{"compound": "polar orthorhombic (Pca21) Hf0.5Zr0.5O2", "system": "(101) film at -3% biaxial strain, one quasi-random Hf16Zr16O64 cell, uniform polarization reversal through the tetragonal structure", "method": "PBEsol", "remark": "not checked against measurements", "spontaneous polarization Ps (half the switched charge along c) [μC cm⁻²]": 60.6}